Computed values

Within r²SCAN, Ni10Ir5OsTe32 (C2/m, monoclinic) is found to have a shear modulus of 21 GPa and a Young's modulus of 55 GPa.
Within r²SCAN, Sc4Hf4C7 (P2/m, monoclinic) is found to have a density of 7.97 g/cm³, an energy above competing phases of 49 meV/atom, a cohesive energy of 7.15 eV/atom and a states at Fermi level of 0.24 per eV per atom.